Rb$_2$GeSb$_2$ in #72 by r2SCAN => bulk modulus B 16 GPa
Pt$_2$ZnPb$_2$ in #164, on the lattice of Pt2ZnGa2 by PET-OMat-S (machine-learned potential) => Voigt–Reuss–Hill shear modulus 31.67 GPa, isotropic Young's modulus in the Voigt–Reuss–Hill (VRH) scheme 91.64 GPa, elastic constant C$_{11}$ 305.1 GPa, elastic constant C$_{12}$ 285.6 GPa, elastic constant C$_{13}$ 240.8 GPa, elastic constant C$_{33}$ 478.0 GPa